DFT-r2SCAN gives self-trapped holes (a peroxide at charge +2) in amorphous InGaZnO4 of low density (4.75 g/cm³) (on atoms within a few Å of an O site at the top of the valence band, originally bonded to Zn at 1.91 Å, Zn at 1.98 Å, In at 2.06 Å) (remark: a learned potential made the glass; not checked against measurements, and a related check on crystals missed; a single hole may be bound too weakly; one site in one model) a donor ionization energy (0/+) of 1.57 eV and a (0/+) donor level above the valence band of 0.03 eV.